I-precovered Rh(111) (4.0 I per nm²) with adsorbed CH, cell cross-section 1.01 nm^2; rev-vdW-DF2; shortest bond from adsorbate C to surface Rh: 1.95 Å; C-H bond length within the adsorbate: 1.10 Å